LaRh₂Zn₃ (P6/mmm, #191), neutral antisite Rh on the Zn sublattice, 36-atom host supercell, chemical potentials taken from the elemental phases by DFT (r2SCAN) -> defect formation energy 0.32 eV
Mg₆CdZnO₈ (C2/m, #12), neutral O monovacancy (site 2 of 4), 32-atom host supercell, chemical potentials taken from the elemental phases by hybrid DFT (HSE06) -> defect formation energy 4.65 eV
Sn₃GeSi₂N₈ (R3m, #160), neutral antisite Si on the N sublattice (next to 1 Ge), 28-atom host supercell, chemical potentials taken from the elemental phases by DFT (r2SCAN) -> defect formation energy 7.48 eV
SrAg2GaSn (Imm2), neutral Sr vacancy, 25-atom cell, from the pure elements by SevenNet-0 (machine-learned potential) -> defect formation energy 2.52 eV
IrPt3Sb8 (R-3), neutral He interstitial, 24-atom cell, from the pure elements by DFT (PBEsol) -> defect formation energy 1.96 eV
Sc₄IrPt₂Zn (R3̄m, #166), neutral antisite Sc on the Pt sublattice, 32-atom host supercell, chemical potentials taken from the elemental phases by DFT-LDA (remark: doubtful: it includes the strain energy of another functional's geometry) -> defect formation energy 2.76 eV
Hf₄NO (P1̄, #2), neutral Hf monovacancy (next to 1 N and 2 O), 36-atom host supercell, chemical potentials taken from the elemental phases by MACE-MPA-0 (machine-learned potential) -> defect formation energy 2.46 eV
In₂PBi (I4̄2d, #122), neutral Bi monovacancy, 32-atom host supercell, chemical potentials taken from the elemental phases by DFT (PBEsol) (remark: doubtful) -> defect formation energy 2.00 eV
Cd₂HgTe₃ (P4̄m2, #115), neutral Te monovacancy (site 2 of 3), 24-atom host supercell, chemical potentials taken from the elemental phases by DFT (r2SCAN) -> defect formation energy 1.61 eV
NaO₂Br (P2₁/c, #14), neutral O monovacancy (4-fold site), 32-atom host supercell, chemical potentials taken from the elemental phases by DFT (r2SCAN) -> defect formation energy 0.11 eV
Ba2Au5As3 (P-4m2), neutral Kr interstitial, 30-atom cell, from the pure elements by hybrid DFT (HSE06) (remark: doubtful: it includes the strain energy of another functional's geometry) -> defect formation energy 3.28 eV
InSb₅Te₉ (P1, #1), neutral Sb self-interstitial, 30-atom host supercell, chemical potentials taken from the elemental phases by r2SCAN+D3(BJ)-ATM+SOC (remark: doubtful: it includes the strain energy of another functional's geometry) -> defect formation energy 2.01 eV
Sn₂Ge₃Se₂Te₃ (R3m, #160), neutral antisite Se on the Te sublattice (next to 3 Ge), 40-atom host supercell, chemical potentials taken from the elemental phases by SevenNet-l3i5 (machine-learned potential) -> defect formation energy -0.24 eV
Au₂InSn₂Sb (R3m, #160), neutral Sb monovacancy, 24-atom host supercell, chemical potentials taken from the elemental phases by vdW-DF-cx (remark: doubtful: it includes the strain energy of another functional's geometry) -> defect formation energy 0.63 eV
SrRhGa6 (P4/mmm), neutral Rh vacancy, 32-atom cell, from the pure elements by OFR2 (remark: doubtful: it includes the strain energy of another functional's geometry) -> defect formation energy 2.26 eV
Ba₂OsHO₆ (Cm, #8), neutral O monovacancy (site 1 of 5), 30-atom host supercell, chemical potentials taken from the elemental phases by r2SCAN+rVV10 (remark: not the ground state) -> defect formation energy 3.61 eV